With SCAN, we obtain for CdZn₂S₃ (I4̄m2, No. 119) (+0.75% biaxial strain parallel to (001)) a direction-averaged hole mass mh (harmonic mean) of 0.401 m₀.